Computed values

Formula; Symmetry; Method; Result
InAg₄Sr₂Ge₃; P-4m2; r2SCAN; "unscreened plasma energy of free electrons 4.90 eV; least unscreened plasma energy over polarisations 4.19 eV; lowest plasmon 12.23 eV; plasmonic quality −ε1/ε2 at 633 nm 1.1; sunlight absorbed by an opaque piece 36 %; daylight through a 10 nm film 51 %"
NiWP; P-62m; r2SCAN; "interband ε2 (0.5 eV) 61; interband ε2 (0.75 eV) 38; interband ε2 (1 eV) 32; interband ε2 (1.25 eV) 32; interband ε2 (1.5 eV) 28; interband ε2 (2 eV) 16"
AlLaBa₂Se₅; Cmc2₁; r2SCAN+rVV10; "electron density of states mass 0.90 m_e; effective density of conduction states at 300 K 2.1e+19 per cm³; distance to the next conduction band 0.08 eV; hole mass 0.90 m_e; hole density of states mass 1.4 m_e; effective density of valence states at 300 K 4.2e+19 per cm³"
Tl2NiBr6; Fm-3m; r2SCAN+U+rVV10; calculated band gap with spin-orbit coupling 0.00 eV
C₈H₁₂NO₅PS₂; P2₁/m; r2SCAN+rVV10; "nearest neighbours (H–N) 1.02 Å; nearest neighbours (C–H) 1.08 Å; nearest neighbours (C–C) 1.39 Å; nearest neighbours (C–O) 1.40 Å; nearest neighbours (O–S) 1.44 Å; nearest neighbours (P–O) 1.57 Å"
InMg₅; P-62m; r2SCAN; "interband ε2 (0.5 eV) 223; interband ε2 (0.75 eV) 97; interband ε2 (1 eV) 55; interband ε2 (1.25 eV) 43; interband ε2 (1.5 eV) 29; interband ε2 (2 eV) 12"
La₂Ge₉; Pmmn; r2SCAN; "mean Bader basin volume (La) 22.5 Å³; mean Bader basin volume (Ge) 22.4 Å³"
UTl₂Cl₅F; Cm; r2SCAN+rVV10; "mean Bader basin volume (Tl) 31.6 Å³; mean Bader basin volume (U) 18.3 Å³; mean Bader basin volume (Cl) 30.3 Å³; mean Bader basin volume (F) 18.2 Å³"
BaSrGe; P4/nmm; r2SCAN; "field gradient Vzz (Ba) 2.95 ×10²¹ V/m²; field gradient's asymmetry (Ba) 0.00; quadrupole coupling size (Ba) 16.8 MHz; highest NQR line (Ba) 8.42 MHz; field gradient Vzz (Sr) 0.23 ×10²¹ V/m²; field gradient's asymmetry (Sr) 0.00"
AlCsH; R-3m; r2SCAN+rVV10; volume 26.8 Å³/atom
CuSnS₂O₈; P-1; r2SCAN; distance to the next valence band of its spin 0.44 eV
C₁₆H₁₇NO₅; P-1; r2SCAN+rVV10; "mean Bader basin volume (C) 9.4 Å³; mean Bader basin volume (H) 5.2 Å³; mean Bader basin volume (O) 16.3 Å³; mean Bader basin volume (N) 12.7 Å³"
Sc2CoSi2; Pbam; r2SCAN; energy of formation -0.73 eV/atom
ReTm₂B₆; Pbam; r2SCAN; "permittivity at 633 nm (ε1) 10; permittivity at 633 nm (ε2) 13"
Zr₂ThF₁₂; C2/m; r2SCAN; "bulk over shear modulus 2.00; longitudinal sound speed 5.88 km/s; transverse sound speed 3.22 km/s; mean sound speed 3.59 km/s; Debye temperature 446 K; minimum lattice thermal conductivity 1.2 W/(m K)"
Mo₂K₃Cl₉; P6₃/m; r2SCAN+U+rVV10; "nearest neighbours (Mo–Cl) 2.40 Å; nearest neighbours (K–Cl) 3.20 Å"